Calculated properties

[DD-r²SCANH] Lu₂Te₃ (space group R3̄): calculated widest gap near the Fermi level = 1.859 eV, calculated gap between filled and empty levels = 1.859 eV
[r2SCAN] Ca2Pd6Ge3 (space group P31m), neutral Pd vacancy (10-fold site), 33-atom cell: density of states within about 0.4 eV of the Fermi level = 0.462 states/eV per atom